Simulation summary

Q: What does r²SCAN+rVV10 give for antipolar orthorhombic (Pbca) HfO2 with Ti on 6.25% of the cation sites (clamped to the polar phase's (001) plane at +3% biaxial strain, in its own lowest orientation, one quasi-random Hf30Ti2O64 cell)?
A: The average Bader charge of Ti is 2.35 e, the average Bader charge of Hf is 2.73 e and the average Bader charge of O is -1.35 e.

Task: estimate the r²SCAN+rVV10 result for Hf0.5Zr0.5O2 in the antipolar Pbca structure with a cation-site Ti doping level of 6.25% (Hf15Zr15Ti2O64 SQS supercell, one configuration, matched to the polar phase's (111) plane at -1% biaxial strain, own lowest-energy orientation).
Answer: average Bader charge of Ti 2.36 e, average Bader charge of Hf 2.73 e, average Bader charge of Zr 2.69 e and average Bader charge of O -1.34 e

Q: What does r²SCAN+rVV10 give for monoclinic P21/c ZrO2 doped with 12.5% Ti on the cation sites (Zr28Ti4O64 SQS supercell, one configuration, matched to the polar phase's (111) plane at 0% biaxial strain, own lowest-energy orientation) (remark: the monoclinic phase is strongly distorted)?
A: The average Bader charge of Ti is 2.36 e, the average Bader charge of Zr is 2.69 e and the average Bader charge of O is -1.32 e.